## CaHf2N4Sr [P4mm]
r2SCAN results
ΔHf: -1.61 eV atom⁻¹